crystal, space group, case, experimental value, theory, remark, result
BiSbTe₃, -, "Si replacing Bi in a sheet, dopant: Si, 12.5%", -, hybrid DFT (HSE06), -, E_vac − E_VBM 5.36 eV
scheelite ZrGeO₄(001) surface, -, 13.2-Å-thick slab, -, rigid-ion Morse (force field), -, γ_surf 1.47 J/m^2
AlGa₃P₂As₂, R3m, -, -, GFN1-xTB (tight binding), doubtful: the cell and its end members may not have kept one structure, energy relative to the composition-weighted average of Al₂PAs and Ga₂PAs in their R3m forms -17.54 meV/atom
La₄CuPtO₈, Cmmm, -, -, MACE-MPA-0 (machine-learned potential), -, ΔHf -2.77 eV per atom
InGa₅Te₅Se, Cm, -, -, PBE+D3(BJ), -, atomic volume 29.6 Å³/atom
CaI₂(001) surface, Pnnm, 11.4-Å-thick slab, -, DFT (PBEsol), -, E_vac − E_CBM 2.51 eV
TaNb3N4, Imm2, "(100) surface, 4.4 Å film", -, DFT (PBEsol), -, work function Φ 4.07 eV
CaCrO₄, I4₁/amd, -, formation enthalpy = -1379 kJ/mol (tetragonal), TPSS, -, ΔHf -2.31 eV per atom
CsKGeF₆, P3m1, -, -, DFT (PBEsol), -, atomic volume 17.3 Å³/atom
In₂Ga₂Se₃Te, Pm, "two-dimensional (2D) nanosheet, 1L", -, PBE+D3(BJ), doubtful, E_vac − E_CBM 4.12 eV
CaZnF4, C2/c, "neutral Cu interstitial, 24-atom cell", -, DFT (PBEsol), doubtful: it relaxed to a cell whose proportions differ from the given one's by over 8%, net magnetic moment of the simulation cell (spin only) 0.625 μB; largest atomic spin magnetic moment 0.066 μB
Sc₂InAlN₄, P2/m, "neutral antisite Al on the Sc sublattice (site 2 of 2), 32-site supercell, all Δμ = 0 relative to the elemental phases", -, PET-OMat-S+D3(BJ) (machine-learned potential), -, formation energy 1.62 eV
MgInAl₂Si₂(100) surface, Pmn2₁, 7.9-Å-thick slab, -, DFT (PBE), -, average DOS within approximately ±0.2 eV of the Fermi level 0.417 states/eV per atom
cubic ZrN(110) surface, -, 6.4-Å-thick slab, -, DFT (PBEsol), -, γ_surf 2.96 J/m^2
ordered Ca₂Si₀.₅Ge₀.₅, P4/mmm, "P replacing Ge, on 1 of 4 sublattice sites", -, DFT (PBEsol), -, substitution energy -1.05 eV
AuAlS3, Cc, "(010) surface, 16.9 Å film", -, PET-OMat-S (machine-learned potential), -, γ_surf 0.09 J/m^2